Computed values

SiCl2 adsorbed on bare α-Al2O3(0001) (coverage 0.73 per nm², reacted: split into Si (on O) and 2 × Cl (on Al), 2 Si-Cl bonds opened) was studied in r²SCAN+rVV10, where its shortest bond from adsorbate Cl to surface Al equals 2.11 Å and its shortest bond from adsorbate Si to surface O equals 1.81 Å.

Within rev-vdW-DF2, atomic Cl adsorbed on Al-terminated θ-CuAl2(001) precovered with 3.4 CH3CH(CH2)CH3 per nm² (1.46 nm² cell) (remark: the surface itself rearranges) is found to have a shortest bond from adsorbate Cl to surface Al of 2.21 Å.